DFT results

Task: estimate the hybrid DFT (HSE06) result for a Ga-site vacancy close to the interface of Si3N4 on the polar Al0.25Ga0.75N faces (5.8 Å into the Al0.25Ga0.75N from interface 1, the metal face, (0001), of Al0.25Ga0.75N against Si3N4, site bonded to 4 N) (remark: one site in one model; this method missed its lab check).
Answer: (0/-1) charge transition level above the VBM of Al0.25Ga0.75N 1.50 eV, E_CBM(Al0.25Ga0.75N) − ε(0/-1) 2.22 eV, E(0/-1) − EV, with EV of amorphous Si3N4 0.68 eV, separation between the amorphous Si3N4 conduction-band edge and the 0/-1 trap level, EC − Et 3.77 eV, (-1/-2) charge transition level above the VBM of Al0.25Ga0.75N 2.04 eV and E_CBM(Al0.25Ga0.75N) − ε(-1/-2) 1.68 eV